tetragonal Ga6InAlN8 [P-42m], neutral N vacancy defect (VN) (next to 3 Ga and 1 In), 32-atom cell, chemical potentials of the pure elements
functional: PBEsol
ΔEf: 2.95 eV

monoclinic Ga3AlO6 [Cm], neutral Al antisite on the Ga site (AlGa) (site 1 of 3), 30-atom cell, chemical potentials of the pure elements
functional: PBEsol
remark: doubtful: it includes the strain energy of another functional's geometry
ΔEf: -2.81 eV

monoclinic SnGeSiN4 [Pm], neutral Sn antisite on the Ge site (SnGe) (site 1 of 2), 28-atom cell, chemical potentials of the pure elements
functional: PBE
ΔEf: 1.15 eV

cubic AlIn3P4 [P-43m], neutral P self-interstitial (P_{i}), 32-atom cell, chemical potentials of the pure elements
functional: PBEsol
ΔEf: 2.84 eV

3C-silicon carbide [F-43m], neutral H interstitial (H_{i}), C-rich limit, 54-atom supercell
functional: WC
remark: doubtful: it includes the strain energy of another functional's geometry
ΔEf: 2.37 eV

tetragonal Hf3ZrO8 [I-42m], neutral O vacancy defect (VO) (next to 1 Hf and 1 Zr), 24-atom cell, chemical potentials of the pure elements
functional: SevenNet-l3i5+D3(BJ) (machine-learned potential)
ΔEf: 6.26 eV

monoclinic TaNbP2 [Cm], neutral Ta self-interstitial (Ta_{i}), 24-atom cell, chemical potentials of the pure elements
functional: r2SCAN
ΔEf: 6.67 eV

tetragonal InAl3P4 [I-42m], neutral In antisite on the Al site (InAl) (site 2 of 2), 32-atom cell, chemical potentials of the pure elements
functional: PBEsol
ΔEf: 0.90 eV

2H-molybdenum ditelluride, neutral O interstitial (O_{i}), Te-rich limit, 24-atom supercell
functional: rev-vdW-DF2
ΔEf: -1.03 eV

cubic germanium nitride (Ge3N4) [I-43d], neutral F interstitial (F_{i}), N-rich limit, 28-atom supercell
functional: PBEsol
ΔEf: 1.06 eV

TiRu2NbO8 [Cmm2], neutral Nb-on-Ru antisite (site 1 of 2), 24-atom cell, from the pure elements
functional: PET-OMat-S (machine-learned potential)
ΔEf: -4.62 eV

Ga2In3As5 [Cm], neutral As vacancy (site 4 of 5), 40-atom cell, from the pure elements
functional: PBEsol
ΔEf: 2.49 eV

TaWMo2N4 [P3m1], neutral Ta vacancy, 32-atom cell, from the pure elements
functional: SevenNet-l3i5 (machine-learned potential)
ΔEf: 0.83 eV

monoclinic Au2P3 [C2/m], neutral N interstitial (N_{i}), Au-rich limit, 30-atom supercell
functional: PBE+D3(BJ)
remark: doubtful: it includes the strain energy of another functional's geometry
ΔEf: 1.66 eV

MgInAlO4 [R3m], neutral Al vacancy, 28-atom cell, from the pure elements
functional: PBEsol
ΔEf: 11.77 eV

rhombohedral Li6SbBi [R-3m], neutral Li vacancy defect (VLi) (next to 1 Bi, 10 Li and 3 Sb), biaxial ε∥ = -0.5% in (0001) ({111} in cubic indices), 32 atoms/cell, μi from the pure elements
functional: PBE+D3
remark: doubtful: it includes the strain energy of another functional's geometry
ΔEf: 1.02 eV

trigonal GaAlP2 [P3m1], neutral Al vacancy defect (VAl) (site 1 of 3), 36-atom cell, chemical potentials of the pure elements
functional: PBEsol
ΔEf: 4.83 eV

rhombohedral Ge3Si3N8 [R3], neutral Si antisite on the Ge site (SiGe), 28-atom cell, chemical potentials of the pure elements
functional: PET-OMat-S+D3(BJ) (machine-learned potential)
ΔEf: -2.51 eV

monoclinic AuAsO4 [C2/c], neutral Li interstitial (Li_{i}), 36-atom cell, chemical potentials of the pure elements
functional: PBE
ΔEf: -2.42 eV

triclinic Al3P2As [P1], neutral P vacancy defect (VP) (site 4 of 4), 24-atom cell, chemical potentials of the pure elements
functional: WC
remark: doubtful: it includes the strain energy of another functional's geometry
ΔEf: 4.11 eV

orthorhombic Ti2TaRuAl8 [Amm2], neutral Al antisite on the Ti site (AlTi) (site 1 of 2), 36-atom cell, chemical potentials of the pure elements
functional: r2SCAN
remark: doubtful: it includes the strain energy of another functional's geometry
ΔEf: 2.00 eV

rhombohedral copper chromium disulfide (CuCrS2) [R3m], neutral S antisite on the Cu site (SCu), 28-atom cell, chemical potentials of the pure elements
functional: SevenNet-0 (machine-learned potential)
ΔEf: 1.68 eV

Ru5Pt [P-6m2], neutral Ru vacancy (site 2 of 3), under +1.5% of biaxial strain in the (0001) plane, 24-atom cell, Ru-rich
functional: PBEsol
remark: doubtful: it includes the strain energy of another functional's geometry
ΔEf: 3.70 eV

MgZnO2 [R-3m], neutral O vacancy, 28-atom cell, from the pure elements
functional: r2SCAN
ΔEf: 5.70 eV